First-principles data

stannite-type Cu2CdSiTe4 | r2SCAN meta-GGA | modulus of rigidity 24 GPa | Young's modulus 62 GPa
ZnPt3O6 (Cmmm) | r2SCAN meta-GGA | modulus of rigidity 68 GPa | Young's modulus 186 GPa